First-principles data

HfZrMnRu [P4mm] was studied in r2SCAN meta-GGA, where its magnetization M equals 0.48 Bohr magnetons per atom.